| Formula | System | Functional | Remark | Result |
|---|---|---|---|---|
| BOC(CF3)(CHC(CF3)(O)) adsorbed on the Rh(100) surface | - | rev-vdW-DF2 | - | net Bader charge on the adsorbate -0.62 e; work function change on adsorption (one adsorbate per 1.82 nm²) 0.24 eV; highest harmonic wavenumber of the adsorbate 3049 cm-1 |
| O3 adsorbed on Ru(0001) with an Cl precoverage of 5.9 nm⁻² | A = 1.02 nm² | rev-vdW-DF2 | an adsorbed state may be short-lived; it may split as it lands | net Bader charge on the adsorbate -0.78 e; work function change on adsorption 0.36 eV; highest harmonic wavenumber of the adsorbate 813 cm-1 |
| HI adsorbed on Mo(321) precovered with 6.3 I per nm² | 1.11 nm² cell | rev-vdW-DF2 | an adsorbed state may be short-lived | net Bader charge on the adsorbate -0.01 e; work function change on adsorption -0.12 eV; highest harmonic wavenumber of the adsorbate 1668 cm-1 |
| atomic Cl on mixed-terminated (Al/Co) CoAl(110) precovered with 6.6 CH3 species per nm² | A = 0.91 nm² | rev-vdW-DF2 | - | net Bader charge on the adsorbate -0.69 e; work function change on adsorption 0.24 eV; highest harmonic wavenumber of the adsorbate 223 cm-1 |
| SiH3Cl adsorbed on Si-terminated tetragonal WSi2(112) precovered with 16.9 F per nm² | 1.24 nm² cell | rev-vdW-DF2 | the surface itself rearranges; the layer has a lower arrangement that the search missed; may include a further rebuilding of the surface | net Bader charge on the adsorbate 0.03 e; work function change on adsorption -0.29 eV; highest harmonic wavenumber of the adsorbate 2211 cm-1 |
| CHCHCCHC(ads) on HfSi(210) (Si-term., b < c < a) | - | rev-vdW-DF2 | - | net Bader charge on the adsorbate -2.94 e; work function change on adsorption (one adsorbate per 1.07 nm²) -0.29 eV; highest harmonic wavenumber of the adsorbate 3021 cm-1 |
| adsorbed Ir(CH2CHCH2)2 on Ir(100) | - | rev-vdW-DF2 | - | net Bader charge on the adsorbate -0.13 e; work function change on adsorption (one adsorbate per 1.19 nm²) -1.07 eV; highest harmonic wavenumber of the adsorbate 3007 cm-1 |
| CH3C(CH2)(CH3)N adsorbed on N-precovered (14.8 nm⁻²) Si-terminated Mo3Si(110) | A = 1.35 nm² | rev-vdW-DF2 | the surface itself rearranges; the layer rearranges into a lower form than its reference; the layer has a lower arrangement that the search missed; may include a further rebuilding of the surface | net Bader charge on the adsorbate -1.82 e; work function change on adsorption -0.61 eV; highest harmonic wavenumber of the adsorbate 3021 cm-1 |
| Co(tmeda)Cl2 adsorbed on Co/Si-terminated CoSi(100) precovered with 10.2 H per nm² | 1.56 nm² cell, tmeda: tetramethylethylenediamine | rev-vdW-DF2 | - | net Bader charge on the adsorbate -0.69 e; work function change on adsorption -0.94 eV; highest harmonic wavenumber of the adsorbate 3075 cm-1 |
| Mo(C6H6)2 adsorbed on Si-terminated tetragonal MoSi2(112) precovered with 4.8 CH3 per nm² | 1.65 nm² cell | rev-vdW-DF2 | - | net Bader charge on the adsorbate 0.23 e; work function change on adsorption -0.87 eV; highest harmonic wavenumber of the adsorbate 3093 cm-1 |
| CF4 on the bare platinum (111) surface | molecular adsorbate, areal density 0.94 nm⁻² | r²SCAN+rVV10 | - | net Bader charge on the adsorbate -0.03 e; work function change on adsorption -0.12 eV |
| ZrCl4 adsorbed on GaN(0001), with three Cl for every four top Ga atoms | coverage 0.95 per nm², intact | r²SCAN+rVV10 | the slab has an unscreened polarization field; a bond of the surface opens | net Bader charge on the adsorbate 0.08 e; vacuum level shift on adsorption 0.78 eV |